DFT results

At the HSE06 level, BaTaNO2 (Imma) shows an effective mass of electrons of 0.34 m0.

At the TASK level, Ag₃AsS₄ (Pmn2₁, no. 31) shows an effective mass of electrons of 0.27 m0.

According to mTASK, HgCd₃Te₄ (Pmm2, no. 25) has an effective mass of electrons of 0.10 m0.

According to r2SCAN+D3(BJ), 1T-SnSe2 (P-3m1) (+1.5% biaxial strain in the (10-10) plane) has an effective mass of electrons of 0.35 m0. Measurements on SnSe2 (P-3m1) find an electron mass of 0.4 m_e (single crystal, effective mass, n-type, uncertainty 0.2).

According to HSE06, HgZnRb₂F₆ (Fm3̄m, no. 225) has an effective mass of electrons of 0.45 m0.

At the BEEF-vdW level, C₃H₉Br₂ITe (C2/c, no. 15) (remark: doubtful) shows an effective mass of electrons of 4.37 m0.

According to PBEsol+D3, C5H5NO3S (P21/c) (at 1.5 GPa) has an effective mass of electrons of 2.05 m0.

At the PBEsol level, wurtzite-stannite ZnCu₂GeS₄ (+0.8% strain applied along the [010] axis) shows an effective mass of electrons of 0.13 m0.

At the LDA level, Mg₂Cd₃Te₅ (R3m, no. 160) ((0001)-plane biaxial strain: +0.8%) shows an effective mass of electrons of 0.08 m0.

At the PBEsol level, HfGeO₄ (Cmmm, no. 65) shows an effective mass of electrons of 0.34 m0.

According to rVV10, CCl₃F₃Pb (C2/m, no. 12) has an effective mass of electrons of 1.51 m0.

At the r2SCAN+D4 level, CCl3F3Si (C2/m) (at 2 GPa) shows an effective mass of electrons of 1.67 m0.

According to r2SCAN, AlBiCu₂Se₄ (I4̄2m, no. 121) (same cell size and shape as Cu₂TlAlSe₄) has an effective mass of electrons of 0.69 m0.

According to PBEsol, Sc₄Ca₂BaO₉ (R3̄m, no. 166) has an effective mass of electrons of 0.61 m0.

According to PBEsol, Bi₃SbV₄O₁₆ (P2, no. 3) ((100)-plane biaxial strain: +0.8%) has an effective mass of electrons of 1.40 m0.

At the r2SCAN level, Cs2Na2HfSe4 (C222) (on the lattice of Cs2Ag2HfSe4) shows an effective mass of electrons of 0.84 m0.